Within PBEsol ΔSCF on r2SCAN+rVV10 geometries, a C atom (in C2H5F4W; bonded to 2 H, C and W) of the adsorbed product of the step O-WF5* + BEt3 → O-WEtF4* + BEt2F (earlier: WF6 binds at O-H and loses F as HF) on α-cristobalite SiO2(101) surface with 4.9 single silanol groups per nm² (θ = 0.61 nm⁻²) (remark: not checked against measurements; the product may have lower forms) is found to have a core-level C 1s binding-energy shift (relative to C bonded to 3 H and C in gaseous BEt3) of -0.35 eV.